DFT results

formula & space group & functional & V/N [Å^3/atom] \\
\hline
SrCuAl & P4/nmm & DFT-r2SCAN & 24.6 \\
Ni$_{2}$IrInB & P4/mmm & DFT-r2SCAN & 12.6 \\